First-principles data

r2SCAN+D3(BJ) gives Cs2LiAlF6 (P-3m1) (remark: without LO-TO splitting) an ω_max(Γ) of 693 1/cm. rMS-RPBEl predicts that TaVIr2 (I-4m2, #119) has an enthalpy of formation of -0.51 eV per atom. DFT (PBEsol) gives Sc2HfIr2 (P-3m1, #164) (under uniaxial strain of +2.25% in the [11-20] direction, other dimensions fixed) (remark: without LO-TO splitting) an ω_max(Γ) of 249 1/cm. MGGAC gives L12 Ni3Mn (remark: doubtful) a ⟨vF⟩ of 4.632 10⁵ m/s. PET-OMat-S (machine-learned potential) predicts that NbPd2 (Immm, #71) (at a pressure of 6 GPa) has a volume of 15.5 Å3/atom. DFT (PBEsol) gives LaCoNiAs2 (I-4m2) (-2% uniaxial strain along [001]) a near-Fermi-level density of states (DOS, window half-width ≈ 0.2 eV) of 0.861 states/eV per atom, a degree of spin polarisation around EF of -40.15 %, a maximum atom-resolved spin moment of 0.445 μB, an E(ε) − E(0) of 1.363 meV/atom and a uniaxial tensile stress (negative in compression) of -1.660 GPa. DFT (r2SCAN) gives Ba2ErPO6 (Fm-3m) (+1.6% uniaxial strain along [110]) a volume of 12.9 Å3/atom. PET-MAD-S 1.6 (machine-learned potential) gives SnGe8Si3 (Pmm2, #25) a volume of 23.1 Å3/atom.